When yttrium nickel manganite (Y2NiMnO6) in P-6m2 is calculated with GGA-PBEsol (remark: doubtful), the density of states N(E) averaged over approximately E_F ± 0.2 eV is 0.232 states/eV per atom and the spin polarization near the Fermi level is 27.83 %.